Computed values

formula; symmetry; system; functional; remark; isotropic hyperfine parameter a for ¹⁷O [MHz]; anisotropic part b of the ¹⁷O hyperfine interaction (A∥ = a_iso + 2b) [MHz]
alpha-aluminum(III) oxide; R-3c; substitutional bismuth on the aluminum site, charge -1, spin 1/2, about C3 symmetry, nucleus: O with 4 Al at 1.88 to 2.00 Å, 2.95 Å from the atom with the most spin, mean of 3 alike; r2SCAN on HSE06 geometries; in a test radical the isotropic part was over 25% off the all-electron value; -58.3; -5.64